DFT results

[DFT-r2SCAN] RbGdMo2O8 [Pbcn]: bulk modulus K = 33 GPa
[DFT-r2SCAN] InNd6Si2 [Immm]: bulk modulus K = 51 GPa
[r2SCAN+rVV10] PtCa3As2 [Pnma]: bulk modulus K = 57 GPa
[DFT-PBEsol] NdIr2 [Fd-3m]: bulk modulus K = 206 GPa